HSE06 on r2SCAN geometries run on Si3Ge (P-4m2) with a substitutional Ti concentration of 7.5×10²⁰/cm³ (6.25% of Ge lattice sites), atomically ordered alloy, neutral dopants on a regular lattice, r2SCAN cell of the dopant-free crystal, SOC off (remark: not checked against measurements) finished: VBM shift upon doping, with host-core alignment = -0.128 eV, band-unfolding weight of the VBM state = 90 %, Ti character of the VBM = 11 %, ΔEC on doping (host-core aligned) = -0.079 eV, Bloch spectral weight of the CB edge = 56 %, fraction of the conduction band edge state on titanium = 34 %
r2SCAN on r2SCAN+rVV10 geometries run on 2H-WSe2 (P63/mmc) substitutionally doped with osmium to 6.7×10²⁰ cm⁻³ (4.17% of the tungsten sites), bulk layered crystal, periodic neutral dopants, undoped r2SCAN+rVV10 lattice, site symmetry mm2, no SOC (remark: not checked against measurements) finished: VBM shift upon doping, with host-core alignment = -0.087 eV, band-unfolding weight of the VBM state = 86 %, Os character of the VBM = 4.9 %, ΔEC on doping (host-core aligned) = -0.061 eV, Bloch spectral weight of the CB edge = 83 %, fraction of the conduction band edge state on osmium = 7.7 %
HSE06 on r2SCAN+rVV10 geometries run on γ-InSe (R3m) doped with As on 6.25% of the Se sites (1.1×10²¹ cm⁻³), bulk, neutral dopants in a periodic supercell, site with 3 In neighbors below the layer midplane (along z), pristine r2SCAN+rVV10 lattice constants, 3m site symmetry, SOC neglected (remark: not checked against measurements; another form is close in energy, and other methods may prefer it) finished: VBM shift upon doping, with host-core alignment = 0.327 eV, band-unfolding weight of the VBM state = 91 %, As character of the VBM = 9.1 %, ΔEC on doping (host-core aligned) = 0.094 eV, Bloch spectral weight of the CB edge = 96 %, fraction of the conduction band edge state on arsenic = 1.7 %
DFT (r2SCAN) run on heavily Ge-doped AlN (P6₃mc) at a doping level of 6.7×10²⁰ cm⁻³ (1.39% of Al replaced), neutral dopants in a periodic supercell, undoped r2SCAN lattice parameters, without SOC (remark: not checked against measurements) finished: VBM shift upon doping, with host-core alignment = -0.006 eV, band-unfolding weight of the VBM state = 98 %, Ge character of the VBM = 0.3 %, VBM spin splitting (minority − majority) = 0.017 eV
TASK on r2SCAN geometries run on thallium-doped GaAs (F-43m) with a dopant concentration of 3.4×10²⁰ atoms/cm³ (1.56% of the gallium replaced), neutral dopants in a periodic supercell, undoped r2SCAN lattice parameters, without SOC (remark: not checked against measurements) finished: VBM shift upon doping, with host-core alignment = 0.020 eV, band-unfolding weight of the VBM state = 98 %, Tl character of the VBM = 0.9 %, ΔEC on doping (host-core aligned) = -0.012 eV, Bloch spectral weight of the CB edge = 100 %, fraction of the conduction band edge state on thallium = 1.7 %
LAK on r2SCAN geometries run on anatase-phase TiO2 (space group I41/amd) with 1.56% of the Ti atoms replaced by Zr (4.6×10²⁰ cm⁻³), neutral dopants in a periodic supercell, undoped r2SCAN lattice parameters, without SOC (remark: not checked against measurements) finished: VBM shift upon doping, with host-core alignment = -0.006 eV, band-unfolding weight of the VBM state = 99 %, Zr character of the VBM = 0.1 %, ΔEC on doping (host-core aligned) = 0.011 eV, Bloch spectral weight of the CB edge = 99 %, fraction of the conduction band edge state on zirconium = 0.3 %
TASK on r2SCAN geometries run on GaAs:Tl (F-43m, [Tl] = 1.4×10²¹ cm⁻³, 6.25% of the Ga sublattice), neutral dopants in a periodic supercell, undoped r2SCAN lattice parameters, without SOC (remark: not checked against measurements) finished: VBM shift upon doping, with host-core alignment = 0.072 eV, band-unfolding weight of the VBM state = 96 %, Tl character of the VBM = 2.8 %, ΔEC on doping (host-core aligned) = -0.035 eV, Bloch spectral weight of the CB edge = 99 %, fraction of the conduction band edge state on thallium = 5.9 %
DFT (r2SCAN) run on α-Ga2O3 (R-3c) with In on 6.25% of the Ga sites (2.6×10²¹ cm⁻³), periodic array of neutral dopants, at the undoped r2SCAN lattice, no spin-orbit coupling (remark: not checked against measurements) finished: VBM shift upon doping, with host-core alignment = -0.009 eV, band-unfolding weight of the VBM state = 97 %, In character of the VBM = 2.2 %, ΔEC on doping (host-core aligned) = 0.013 eV, Bloch spectral weight of the CB edge = 99 %, fraction of the conduction band edge state on indium = 5.8 %